DFT results

We ran DFT-HSE06 on a neutral Zr vacancy (site 1 of 2) in Hf4Zr3C7 in R-3m (42-atom cell, from the pure elements) (remark: doubtful: it includes the strain energy of another functional's geometry) and found that its formation energy E_f is 10.9 eV. We ran DFT-PBEsol on a neutral Sn vacancy (site 6 of 7) in Sn7Ge9 in P1 (32-atom cell, Sn-rich) and found that its formation energy E_f is 1.3 eV. We ran GAM on V(Sn)^0 in Se3Sn2 in R-3m, #166 (supercell of 35 atoms, under tin-rich conditions) (remark: doubtful: it includes the strain energy of another functional's geometry) and found that its formation energy E_f is 0.2 eV. We ran DFT-HSE06 on V(Ag)^0 in AgCuInPd2 in R3m, #160 (relative to the pure elements, supercell of 35 atoms) (remark: doubtful: it includes the strain energy of another functional's geometry) and found that its formation energy E_f is 1.3 eV. We ran DFT-r2SCAN on S(Te)^0 (site 1 of 6) in Mg2STe6Zn5 in R3m, #160 (relative to the pure elements, supercell of 42 atoms) and found that its formation energy E_f is -1.2 eV. We ran DFT-r2SCAN on Te(In)^0 in InNi2Te in Pbcm, #57 (relative to the pure elements, supercell of 32 atoms) and found that its formation energy E_f is -0.2 eV. When S(Te)^0 (site 1 of 2) in As3STe4Y8 in R-3m, #166 (relative to the pure elements, supercell of 32 atoms) is calculated with r²SCAN+SOC (remark: doubtful: it includes the strain energy of another functional's geometry), the formation energy E_f is -0.8 eV. We ran MS-PBEl on a neutral Pd interstitial in MgPd4As2 in P1 (28-atom cell, from the pure elements) (remark: doubtful: it includes the strain energy of another functional's geometry) and found that its formation energy E_f is 0.1 eV. When V(S)^0 (site 1 of 4) in S4Se2Ti3 in P3m1, #156 (relative to the pure elements, supercell of 36 atoms) is calculated with HSE06+D3(BJ) (remark: doubtful: it includes the strain energy of another functional's geometry), the formation energy E_f is 3.6 eV. We ran r²SCAN+rVV10 on N(i)^0 in CCrN2Ti2 in I4mm, #107 (relative to the pure elements, supercell of 30 atoms) (remark: not the ground state; doubtful: it includes the strain energy of another functional's geometry) and found that its formation energy E_f is 3.2 eV. We ran DFT-PBEsol on Pt(Mg)^0 in HfMgPdPt in F-43m, #216 (relative to the pure elements, supercell of 32 atoms) and found that its formation energy E_f is 0.2 eV. When V(Si)^0 (site 1 of 5) in Ge9Si5 in Cm, #8 (supercell of 42 atoms, under silicon-rich conditions) is calculated with DFT (LDA) (remark: doubtful: it includes the strain energy of another functional's geometry), the formation energy E_f is 2.8 eV. When a neutral Hf vacancy in HfTiIr4Zn2 in P4/mmm (32-atom cell, from the pure elements) is calculated with r²SCAN+SOC (remark: doubtful: it includes the strain energy of another functional's geometry), the formation energy E_f is 5.3 eV. When a neutral S vacancy (site 3 of 5) in Cd2Zn6S5Se3 in P3m1 (48-atom cell, from the pure elements) is calculated with DFT-r2SCAN, the formation energy E_f is 4.2 eV. When a neutral Te vacancy (site 2 of 4) in Sb6S2Te7 in P-1 (30-atom cell, from the pure elements) is calculated with r²SCAN+D3(BJ) (remark: doubtful: it includes the strain energy of another functional's geometry), the formation energy E_f is 1.2 eV. We ran PET-OMAD-S (machine-learned potential) on Al(Sc)^0 in Ag3Al2Sc in P63/mmc, #194 (relative to the pure elements, supercell of 36 atoms) and found that its formation energy E_f is 1.6 eV. We ran DFT-PBEsol on Al(Ge)^0 in Al4Ge2Y3 in P31m, #157 (relative to the pure elements, supercell of 27 atoms) and found that its formation energy E_f is 0.9 eV. When V(Te)^0 in BiSc2Te in R-3m, #166 (relative to the pure elements, supercell of 28 atoms) is calculated with DFT-r2SCAN, the formation energy E_f is 3.9 eV. We ran SOGGA on V(Rh)^0 in Co2NbRh in P4/mmm, #123 (relative to the pure elements, supercell of 32 atoms) (remark: doubtful: it includes the strain energy of another functional's geometry) and found that its formation energy E_f is 3.2 eV. When V(S)^0 (site 2 of 4) in Bi5S7 in C2/m, #12 (supercell of 36 atoms, under sulfur-rich conditions) is calculated with DFT-r2SCAN, the formation energy E_f is 0.5 eV. When V(In)^0 (next to 6 Pt) in In2La2NiPt3 in P3m1, #156 (relative to the pure elements, supercell of 32 atoms) is calculated with PET-OMat-S (machine-learned potential), the formation energy E_f is 1.8 eV. When Ga(Te)^0 in CuGa2Te4 in I-42m, #121 (relative to the pure elements, supercell of 35 atoms) is calculated with DFT-HSE06 (remark: doubtful: it includes the strain energy of another functional's geometry), the formation energy E_f is 0.8 eV. When a neutral O vacancy in K5CoSeO2 in P4/mmm (36-atom cell, from the pure elements) is calculated with DFT-HSE06 (remark: doubtful: it includes the strain energy of another functional's geometry), the formation energy E_f is 5.9 eV. When Ge(i)^0 in C3Ge8Sn3 in Cm, #8 (relative to the pure elements, supercell of 42 atoms) is calculated with DFT-HSE06 (remark: doubtful: it includes the strain energy of another functional's geometry), the formation energy E_f is 2.0 eV.